r2SCAN+rVV10 run on pristine NiSi(010) in the Pnma setting with b as the smallest lattice parameter, I atom (bonded to Hf, and to Ni and Si of the surface) of intact adsorbed HfI4, θ = 0.89 nm⁻² (remark: the thin slab distorts; the surface is metastable, as it has a lower form; partly dissociated, with a bond stretched by over 18%; at best metastable, as a reacted form is lower) finished: bond length I-Hf = 3.26 Å, bond length I-Ni (to the surface) = 2.75 Å, bond length I-Si (to the surface) = 2.76 Å, height above the adsorbate-free surface's top heavy atom = 2.5 Å